crystal, space group, case, theory, remark, result, expt.
rhombohedral BaMo₆Te₈, R-3, "neutral Te-site vacancy (V_Te) (4-fold site), 30-atom cell", MS-PBEl, "doubtful: the average over energy may be far from the value at the Fermi level itself, and can even change the other way", density of states within about 0.4 eV of the Fermi energy 0.340 states/eV per atom, -
α-UO₃(10-10), P-3m1, 13.0 Å film, PBEsol+U, doubtful: it includes the strain energy of another functional's geometry, specific surface energy 0.64 J/m², -
B2 VRu, Pm-3m, "Ca substituting for V, 25% Ca", PBEsol+DMFT, -, largest persistent d-electron local moment in the paramagnet 0.318 μB; instantaneous d-shell moment (maximum over sites) 1.889 μB, -
rock salt NbC, Fm-3m, "Na-for-Nb substitution (Na_Nb), 1 in 16", r2SCAN meta-GGA, -, energy of substitution 3.83 eV, -
FeNb₂S₆, -, isolated sheet, r2SCAN meta-GGA, -, density of states within about 0.4 eV of the Fermi energy 0.199 states/eV per atom; spin polarization ratio near the Fermi energy -19.09 %; largest atomic spin magnetic moment 2.528 μB, -
monoclinic Ti₃Hf₂C₂N₃, C2, "Ge-for-C substitution (Ge_C) (next to 2 Hf and 4 Ti), 1 in 10", r2SCAN meta-GGA, -, energy of substitution 4.27 eV, -
monoclinic Fe₃CoB₄, Cm, -, PET-OMat-S (machine-learned potential), doubtful: the cell and its end members may not have kept one structure, ΔE_mix vs. Cmcm FeB and Cmcm CoB 14.87 meV/atom, -
tetragonal Sc₂FeRh₅B₂, P4/mbm, "Zr-for-Sc substitution (Zr_Sc), 1 in 8", r2SCAN meta-GGA, -, unit cell dimension a 9.247 angstrom; lattice parameter c 3.073 angstrom; mean distance between the dopant and its 15 nearest neighbours 2.863 angstrom; ΔV/V (per-atom volumes) 0.373 %, -
orthorhombic MnAl₆, Cmcm, "Sb-for-Al substitution (Sb_Al) (site 1 of 3), 1 in 24", HSE06 hybrid DFT, -, energy of substitution 0.93 eV, -
zinc-blende AlAs, F-43m, "neutral Al-on-As antisite, 54-atom cell", mBJ, -, calculated largest E_g near the Fermi energy 0.753 eV; calculated highest occupied to lowest unoccupied eigenvalue gap 0.000 eV, undoped AlAs (F-43m): band gap = 2.16 eV (298 K)
orthorhombic Sr₂AuGe₃, Fmmm, "Pb-for-Ge substitution (Pb_Ge) (site 2 of 2), 1 in 12", r2SCAN+SOC, doubtful: it includes the strain energy of another functional's geometry, energy of substitution 0.73 eV, -
monoclinic Sc₃AsTe₂(010), C2/c, 12.0 Å film, r2SCAN meta-GGA, -, electron work function 3.40 eV, -
C40 CrSi₂, P6₂22, "Pt-for-Si substitution (Pt_Si), 1 in 18", GGA-PBEsol, -, energy of substitution 1.35 eV, -
Nb4CoPt3Ge4, Pm, -, GGA-PBEsol, -, cell volume per atom 15.2 Å3/atom, -
triclinic Hf₄TaSSe₉, P1, "neutral Se-site vacancy (V_Se) (site 9 of 9), 30-atom cell, from the pure elements", rVV10, -, E_form 3.00 eV, -
monoclinic TiVN, P2₁/c, -, GGA-PBEsol, -, density of states within about 0.4 eV of the Fermi energy 0.617 states/eV per atom, -
monoclinic Ge₄Si₁₁C, Cm, "neutral Ge-site vacancy (V_Ge) (site 2 of 4), 32-atom cell, from the pure elements", HSE06 hybrid DFT, doubtful: it includes the strain energy of another functional's geometry, E_form 3.27 eV, -
trigonal CsSnBiBr₆, P-31c, -, GGA-PBEsol, -, cell volume per atom 42.8 Å3/atom, -
trigonal Ta₃MoC₂, P3m1, -, r2SCAN meta-GGA, -, unit cell dimension a 3.105 angstrom; lattice parameter c 9.702 angstrom, -
cubic KYRuH₆, F-43m, "Ba-for-K substitution (Ba_K), 1 in 8", GGA-PBEsol, "doubtful: the moment doesn't fit the electron count, so bands are partly filled on this k-mesh", net spin magnetic moment per cell 0.777 μB; largest atomic spin magnetic moment 0.034 μB, -
orthorhombic PuPt, Cmcm, "neutral Pu-site vacancy (V_Pu), 24-atom cell", DFT-LDA, -, density of states within about 0.4 eV of the Fermi energy 3.167 states/eV per atom; spin polarization ratio near the Fermi energy 85.61 %; net spin magnetic moment per cell 57.66 μB; largest atomic spin magnetic moment 4.750 μB, -
Fe4Pt3Ni9, Cmmm, "neutral Fe vacancy (next to 8 Ni and 4 Pt), 32-atom cell", GGA-PBEsol, -, density of states within about 0.4 eV of the Fermi energy 0.863 states/eV per atom; spin polarization ratio near the Fermi energy -47.23 %; net spin magnetic moment per cell 34.89 μB; largest atomic spin magnetic moment 3.029 μB, -
tetragonal Mg₆AuGa(100), I4/mmm, 12.3 Å film, GGA-PBEsol, -, specific surface energy 0.70 J/m², -
orthorhombic CsFe₂Se₃(110), Cmcm, 14.8 Å film, GGA-PBEsol, -, mean nearest-neighbour (NN) spacing 2.455 angstrom; film thickness (nucleus to nucleus) 12.99 angstrom; minimum distance between any two atoms 2.229 angstrom, -